DFT results

With rVV10, we obtain for As2O3 (R3m) (-3% uniaxial strain along [1-100], other dimensions held) (remark: doubtful: it relaxed to a cell whose proportions differ from the given one's by over 8%) a direction-averaged hole mass mh (harmonic mean) of 0.943 mₑ, a strain energy per atom of 7.349 meV/atom and a uniaxial tensile stress (negative in compression) of -4.434 GPa.